Calculated properties

- Cs2SiS3 (space group C2/m): r²SCAN, without spin-orbit coupling, over all directions mean electron effective mass 1.48 electron masses
- (013)-oriented MgFeIr surface (space group Imma): r2SCAN work function 4.14 eV
- BaSBr (space group Immm): r2SCAN net magnetic moment 0.00 μB per atom
- Mg2HgZnS4 (space group I-42m), neutral missing S atom, under sulfur-rich conditions: r2SCAN formation energy 2.68 eV